## orthorhombic Bi3NF6 in Pbcm
r2SCAN shifted to the HSE06 gap + SOC results
n_∞: 2.03
electronic dielectric constant: 4.13
589 nm refractive index: 2.10
birefringence Δn at long wavelengths: 0.104
optical birefringence at 589 nm: 0.129
Abbe number: 21

## monoclinic C6H18Cl4MnN2 in P21/c
r2SCAN+rVV10 shifted to the HSE06 gap results
n_∞: 1.58
electronic dielectric constant: 2.50
589 nm refractive index: 1.60
birefringence Δn at long wavelengths: 0.022
optical birefringence at 589 nm: 0.024
Abbe number: 55

## rhombohedral EuGe(BO3)2 in R-3
r2SCAN shifted to the HSE06 gap results
n_∞: 1.82
electronic dielectric constant: 3.32
589 nm refractive index: 1.91
birefringence Δn at long wavelengths: 0.038
optical birefringence at 589 nm: 0.020
direct absorption edge (α = 1 μm⁻¹): 2.54 eV

## rhombohedral Li6WO6 in R-3
r2SCAN shifted to the HSE06 gap results
n_∞: 1.89
electronic dielectric constant: 3.59
589 nm refractive index: 1.94
birefringence Δn at long wavelengths: 0.000
optical birefringence at 589 nm: 0.001
Abbe number: 28

## Ca2BiFeO6 in C2/m
r2SCAN+U shifted to the HSE06 gap results
n_∞: 2.25
electronic dielectric constant: 5.06
589 nm refractive index: 2.43
birefringence Δn at long wavelengths: 0.059
optical birefringence at 589 nm: 0.102
direct absorption edge (α = 1 μm⁻¹): 2.55 eV

## ErAgP2Se6 in P-31c
r2SCAN+rVV10 shifted to the HSE06 gap results
n_∞: 2.66
electronic dielectric constant: 7.10
589 nm refractive index: 2.91
birefringence Δn at long wavelengths: 0.290
optical birefringence at 589 nm: 0.375
direct absorption edge (α = 1 μm⁻¹): 2.63 eV

## triclinic RbGdP2S6 in P-1
r2SCAN+rVV10 shifted to the HSE06 gap results
n_∞: 2.24
electronic dielectric constant: 5.01
589 nm refractive index: 2.33
birefringence Δn at long wavelengths: 0.191
optical birefringence at 589 nm: 0.211
Abbe number: 19

## triclinic RbRa2Fe2F9 in P1
r2SCAN+U shifted to the HSE06 gap results
n_∞: 1.59
electronic dielectric constant: 2.51
589 nm refractive index: 1.60
birefringence Δn at long wavelengths: 0.006
optical birefringence at 589 nm: 0.006
Abbe number: 74

## orthorhombic Rb2Na2SiO4 in Pbca
r2SCAN shifted to the HSE06 gap results
n_∞: 1.58
electronic dielectric constant: 2.49
589 nm refractive index: 1.59
birefringence Δn at long wavelengths: 0.005
optical birefringence at 589 nm: 0.006
Abbe number: 51

## tetragonal Cu2GaAlSe4 in I-4
r2SCAN shifted to the HSE06 gap results
n_∞: 2.68
electronic dielectric constant: 7.18
589 nm refractive index: 3.01
birefringence Δn at long wavelengths: 0.010
optical birefringence at 589 nm: 0.045
direct absorption edge (α = 1 μm⁻¹): 1.89 eV
measured: CuAl0.5Ga0.5Se2 (alloy, I-42d): electronic permittivity 5.44 (single crystal, along c, from reflectivity at 3000-4000 cm-1, infrared reflectivity)

## rhombohedral TlHIBr in R3m
r2SCAN shifted to the HSE06 gap + SOC results
n_∞: 1.94
electronic dielectric constant: 3.78
589 nm refractive index: 2.04
birefringence Δn at long wavelengths: 0.208
optical birefringence at 589 nm: 0.234
Abbe number: 13

## monoclinic PdTeO3 in C2/m
r2SCAN+rVV10 shifted to the HSE06 gap results
n_∞: 2.53
electronic dielectric constant: 6.41
589 nm refractive index: 2.71
birefringence Δn at long wavelengths: 0.277
optical birefringence at 589 nm: 0.303
direct absorption edge (α = 1 μm⁻¹): 2.93 eV

## orthorhombic SrMn3(AsO4)3 in Imma
r2SCAN+U shifted to the HSE06 gap results
n_∞: 1.92
electronic dielectric constant: 3.67
589 nm refractive index: 2.34
birefringence Δn at long wavelengths: 0.146
optical birefringence at 589 nm: 1.119
direct absorption edge (α = 1 μm⁻¹): 1.70 eV

## Cu2InAlSe3S in P1
r2SCAN shifted to the HSE06 gap results
n_∞: 2.67
electronic dielectric constant: 7.11
589 nm refractive index: 2.95
birefringence Δn at long wavelengths: 0.043
optical birefringence at 589 nm: 0.045
direct absorption edge (α = 1 μm⁻¹): 1.65 eV

## rhombohedral K5CuSb2 in R-3m
r2SCAN+rVV10 shifted to the HSE06 gap results
n_∞: 2.51
electronic dielectric constant: 6.32
589 nm refractive index: 3.28
birefringence Δn at long wavelengths: 0.449
optical birefringence at 589 nm: 1.227
direct absorption edge (α = 1 μm⁻¹): 2.00 eV

## rhombohedral K2Ba(SO4)2 in R-3m
r2SCAN shifted to the HSE06 gap results
n_∞: 1.61
electronic dielectric constant: 2.60
589 nm refractive index: 1.62
birefringence Δn at long wavelengths: 0.003
optical birefringence at 589 nm: 0.004
Abbe number: 81

## orthorhombic Sr3H5Cl in Cmcm
r2SCAN shifted to the HSE06 gap results
n_∞: 1.86
electronic dielectric constant: 3.47
589 nm refractive index: 1.92
birefringence Δn at long wavelengths: 0.010
optical birefringence at 589 nm: 0.012
Abbe number: 20

## C12H9ClN4O6 in P21
r2SCAN+rVV10 shifted to the HSE06 gap results
n_∞: 1.89
electronic dielectric constant: 3.56
589 nm refractive index: 2.00
birefringence Δn at long wavelengths: 0.444
optical birefringence at 589 nm: 0.568
Abbe number: 7.9

## monoclinic C12H19N3O5 in C2
r2SCAN+rVV10 shifted to the HSE06 gap results
n_∞: 1.65
electronic dielectric constant: 2.72
589 nm refractive index: 1.67
birefringence Δn at long wavelengths: 0.223
optical birefringence at 589 nm: 0.255
Abbe number: 34

## tetragonal GdNpO4 in P4/mmm
r2SCAN shifted to the HSE06 gap results
n_∞: 2.47
electronic dielectric constant: 6.09
589 nm refractive index: 2.75
birefringence Δn at long wavelengths: 0.332
optical birefringence at 589 nm: 0.606
direct absorption edge (α = 1 μm⁻¹): 2.61 eV

## orthorhombic zirconium magnesium molybdate in Pna21
r2SCAN shifted to the HSE06 gap results
n_∞: 1.85
electronic dielectric constant: 3.42
589 nm refractive index: 1.90
birefringence Δn at long wavelengths: 0.009
optical birefringence at 589 nm: 0.010
Abbe number: 26

## monoclinic C10H8I2N2O2Pb in C2/c
r2SCAN+rVV10 shifted to the HSE06 gap results
n_∞: 2.02
electronic dielectric constant: 4.09
589 nm refractive index: 2.13
birefringence Δn at long wavelengths: 0.228
optical birefringence at 589 nm: 0.268
Abbe number: 12

## KAgGaF6 in C2
r2SCAN shifted to the HSE06 gap results
n_∞: 1.48
electronic dielectric constant: 2.20
589 nm refractive index: 1.51
birefringence Δn at long wavelengths: 0.149
optical birefringence at 589 nm: 0.180
Abbe number: 15

## SrAcAgS3 in Cmcm
r2SCAN+rVV10 shifted to the HSE06 gap results
n_∞: 2.35
electronic dielectric constant: 5.54
589 nm refractive index: 2.48
birefringence Δn at long wavelengths: 0.047
optical birefringence at 589 nm: 0.050
Abbe number: 14

## orthorhombic Ba5SnBi2 in Pnma
r2SCAN+rVV10 shifted to the HSE06 gap results
n_∞: 3.68
electronic dielectric constant: 13.5
589 nm refractive index: 3.18
birefringence Δn at long wavelengths: 0.206
optical birefringence at 589 nm: 0.615
direct absorption edge (α = 1 μm⁻¹): 0.84 eV

## Sb4O4(SO4)(OH)2 in Pca21
r2SCAN shifted to the HSE06 gap results
n_∞: 1.93
electronic dielectric constant: 3.72
589 nm refractive index: 1.98
birefringence Δn at long wavelengths: 0.080
optical birefringence at 589 nm: 0.092
Abbe number: 27

## GaSe2 in P-1
r2SCAN+rVV10 shifted to the HSE06 gap results
n_∞: 2.62
electronic dielectric constant: 6.85
589 nm refractive index: 2.79
birefringence Δn at long wavelengths: 0.319
optical birefringence at 589 nm: 0.464
direct absorption edge (α = 1 μm⁻¹): 1.58 eV

## tetragonal Ca2AlTaO6 in I4/m
r2SCAN shifted to the HSE06 gap results
n_∞: 1.97
electronic dielectric constant: 3.89
589 nm refractive index: 2.01
birefringence Δn at long wavelengths: 0.024
optical birefringence at 589 nm: 0.025
Abbe number: 39

## monoclinic C10H10Br4MnN2 in C2/c
r2SCAN+rVV10 shifted to the HSE06 gap results
n_∞: 1.94
electronic dielectric constant: 3.76
589 nm refractive index: 1.95
birefringence Δn at long wavelengths: 0.271
optical birefringence at 589 nm: 0.349
direct absorption edge (α = 1 μm⁻¹): 1.84 eV

## monoclinic Cs3La2US6 in C2/m
r2SCAN+rVV10 shifted to the HSE06 gap results
n_∞: 2.37
electronic dielectric constant: 5.60
589 nm refractive index: 2.08
birefringence Δn at long wavelengths: 0.322
optical birefringence at 589 nm: 0.173
direct absorption edge (α = 1 μm⁻¹): 0.94 eV

## monoclinic Y4Sc2C3S3 in C2/c
r2SCAN shifted to the HSE06 gap results
n_∞: 3.30
electronic dielectric constant: 10.9
589 nm refractive index: 3.33
birefringence Δn at long wavelengths: 0.349
optical birefringence at 589 nm: 0.383
direct absorption edge (α = 1 μm⁻¹): 1.05 eV

## trigonal MnSnVCl6 in P-31c
r2SCAN+U+rVV10 shifted to the HSE06 gap results
n_∞: 2.00
electronic dielectric constant: 4.00
589 nm refractive index: 2.07
birefringence Δn at long wavelengths: 0.003
optical birefringence at 589 nm: 0.009
Abbe number: 18